Ba2Cu2Cr2TeS5 [Pm] | DFT-HSE06 | computed energy gap 1.24 eV
CaAg2Ga2 [P4/nmm] | DFT-HSE06 | computed energy gap 0.00 eV
Ti2Pd, (101) surface slab, approx. thickness 12 Å, Mg instead of the outermost Ti | optPBE-vdW | computed energy gap 0.00 eV
Hf3TiS8 [R-3m], nanosheet, thickness 1 layer | HSEsol+SOC | computed energy gap 1.43 eV
BeCdSeTe [P3m1] | TPSSh | computed energy gap 2.11 eV
Cs3Ag2Cl3Br2 [I4/mmm], (100) surface, 10.2 Å film | BEEF-vdW | computed energy gap 2.32 eV
Al3In5O12 [Imm2] | DFT-r2SCAN | computed energy gap 1.71 eV
In3Ga3P2Sb3As [P1] | DFT-HSE06 | computed energy gap 0.46 eV
SnPbGe4Si10 [Amm2] | DFT-r2SCAN | computed energy gap 0.58 eV
(100) LaPt3Sb surface [I4mm], thickness t = 6.2 Å | DFT-HSE06 | computed energy gap 0.00 eV
BaVRuO6 [P312] | PBEsol+DMFT (remark: not the ground state) | computed energy gap 0.79 eV
(010) Ge3O4 surface [Pbam], thickness t = 8.4 Å | DFT-HSE06 | computed energy gap 2.82 eV